DFT results

CeO₂ in Fm3̄m, No. 225, fluorite structure, uniaxial tension along [100], all other stress components relaxed; RPBE (remark: not checked against measurements; in r2SCAN an instability sets in before the peak); engineering tensile strain at peak stress: 45 %